## O vacancy near the interface of SiO₂ on both polar faces of 4H-SiC, a-SiO₂/4H-SiC(0001̄) C-face, interface 2, 1.7 Å into the a-SiO₂, site bonded to 2 Si
HISS results
remark: one site in one model; a metastable level in HSE06; the same calculation in HSE06 missed its lab check
+2/+1 trap level above the valence band edge of 4H-SiC: 1.04 eV
+1/0 trap level above the valence band edge of 4H-SiC: 1.19 eV